First-principles data

formula & symmetry & theory & remark & directionally averaged hole effective mass (harmonic mean) [m0] \\
\hline
Li12As2BiP & Imm2 & DFT (r2SCAN) & doubtful & 0.430 \\
Mg$_2$Hg$_4$S$_2$TeSe$_3$ & P1, triclinic & DFT (r2SCAN) & doubtful & 0.191 \\